compound, theory, remark, shortest distance to an Cr atom at the most stable adsorption site [Å], height above the topmost atom of the clean surface at the most stable adsorption site [Å], Bader charge at the most stable site [e], adatom spin moment magnitude (Hirshfeld) at the preferred adsorption site [μB]
isolated Mo adatom on Cu(111) with 25% Cr in the top layer, PBEsol, functionals disagree on its spin; the added element's arrangement is assumed, 1.87, 1.47, 0.28, 0.48